Computed values

- Hf2Se3Te in P2_1/m, neutral interstitial oxygen (O_{i}), vs. pure elements, 24 atoms/cell: LDA (remark: doubtful: it includes the strain energy of another functional's geometry) formation energy -2.73 eV
- NbSi3C4 in P3m1, neutral interstitial lithium (Li_{i}), vs. pure elements, 32 atoms/cell: optB88-vdW (remark: doubtful: it includes the strain energy of another functional's geometry) formation energy 0.93 eV
- AlGa2InO6 in Cm, neutral missing gallium atom (VGa) (6-fold site), vs. pure elements, 30 atoms/cell: RPBE+D3 (remark: doubtful: it includes the strain energy of another functional's geometry) formation energy 8.44 eV
- HfGe2N4 in R3m, neutral germanium antisite on the hafnium site (GeHf) (6-fold site), vs. pure elements, 28 atoms/cell: PBEsol formation energy 2.89 eV
- VWN2 in P6_3/mmc, neutral missing nitrogen atom (Va_{N}), vs. pure elements, 32 atoms/cell: SevenNet-l3i5 (machine-learned potential) formation energy 2.11 eV
- GaLaMg in P31m, neutral missing gallium atom (VGa) (next to 6 La and 3 Mg), vs. pure elements, 27 atoms/cell: PBEsol formation energy 2.31 eV
- Zn3CdS4 in P3m1, neutral cadmium antisite on the zinc site (CdZn) (site 1 of 3), vs. pure elements, 32 atoms/cell: PBEsol formation energy 0.46 eV
- ReSTe in I-4m2, neutral tellurium antisite on the rhenium site (TeRe), vs. pure elements, 24 atoms/cell: PBE (remark: doubtful: it includes the strain energy of another functional's geometry) formation energy 4.67 eV
- Bi3Te2Se in P3m1, neutral selenium antisite on the tellurium site (SeTe) (site 4 of 4), vs. pure elements, 36 atoms/cell: LDA (remark: doubtful: it includes the strain energy of another functional's geometry) formation energy -0.28 eV
- TiMn2B6 in R-3m, neutral H interstitial, 36-atom cell, from the pure elements: MACE-MPA-0 (machine-learned potential) formation energy 1.24 eV
- tetragonal BaTiO3 in P4mm, neutral O vacancy (next to 2 Ti), 30-atom cell, from the pure elements: SevenNet-0 (machine-learned potential) formation energy 5.11 eV
- Al3GaO6 in R3, neutral missing aluminum atom (VAl) (site 1 of 3), vs. pure elements, 40 atoms/cell: MACE-MPA-0 (machine-learned potential) formation energy 11.93 eV